Simulation summary

r2SCAN-L run on MgYZn₄ (space group P6/mmm, #191), Al substituting for Mg (Al_{Mg}), 1 out of 6 (remark: doubtful: it includes the strain energy of another functional's geometry) finished: ΔE_sub = 0.16 eV
HSE run on Cu₃BiO₄ (space group Pm-3n, #223), S substituting for O (S_{O}), 1 out of 16 (remark: doubtful: it includes the strain energy of another functional's geometry) finished: ΔE_sub = 1.46 eV
vdW-DF3-opt1 run on PdCo₃SiGe₃ (space group Cm, #8), Pt substituting for Pd (Pt_{Pd}), 1 out of 4 (remark: doubtful: it includes the strain energy of another functional's geometry) finished: ΔE_sub = -0.04 eV
r²SCAN run on Zn7Se2Te5 (space group Cm), Bi substituting for Te (site 1 of 5), 1 in 15 finished: ΔE_sub = 2.13 eV
TM run on KMo₂O₂Cl₇ (space group C2/c, #15), Se substituting for Cl (Se_{Cl}) (site 4 of 4), 1 out of 14 (remark: doubtful: it includes the strain energy of another functional's geometry) finished: ΔE_sub = 1.70 eV
r2SCAN+SOC run on B11 TiAu (space group P4/nmm, #129), Mg substituting for Au (Mg_{Au}), 1 out of 16 (remark: doubtful: it includes the strain energy of another functional's geometry) finished: ΔE_sub = 0.78 eV
DFT-LDA run on Ca₂Ga₂O₅ (space group Ima2, #46), P substituting for O (P_{O}) (6-fold site), 1 out of 20 (remark: doubtful: it includes the strain energy of another functional's geometry) finished: ΔE_sub = 7.67 eV
r²SCAN run on 4H-silver, substitutional Ca dopant (Ca_{Ag}) (site 2 of 2), 1 out of 36 (remark: doubtful) finished: ΔE_sub = -0.58 eV
HSE run on Ba₂ZrRuO₆ (space group I4/mmm, #139), H substituting for O (H_{O}), 1 out of 18 finished: ΔE_sub = 2.72 eV
DFT-LDA run on chalcopyrite silver gallium selenide, In substituting for Ga (In_{Ga}), 1 out of 8 (remark: doubtful: it includes the strain energy of another functional's geometry) finished: ΔE_sub = 0.23 eV
HSE run on L1₂-ordered Pt₃Ag, Re substituting for Pt (Re_{Pt}), 1 out of 24 (remark: doubtful) finished: ΔE_sub = 0.71 eV
r²SCAN run on ZnN6 (space group P1), Al substituting for Zn, 1 in 4 (remark: doubtful: the cells may differ in a second way, such as a distortion that only some of them made, so their differences needn't come from the stated change) finished: ΔE_sub = -0.47 eV
HSE run on In3GaP2Sb2 (space group P1), Zn substituting for Ga, 1 in 4 (remark: doubtful: it includes the strain energy of another functional's geometry) finished: ΔE_sub = 0.46 eV
r²SCAN run on ordered Hg₀.₆Zn₀.₄Te (space group Cm, #8), Bi substituting for Te (Bi_{Te}) (site 4 of 5), 1 out of 15 finished: ΔE_sub = 1.59 eV
r²SCAN run on rhombohedral LaGaO3 (space group R-3c), Nd substituting for La, 1 in 6 finished: ΔE_sub = 0.29 eV
rVV10 run on ZrPt₃S₃Se₅ (space group Pm, #6), Cl substituting for S (Cl_{S}) (next to 2 Pt and 1 Zr), 1 out of 6 finished: ΔE_sub = -0.16 eV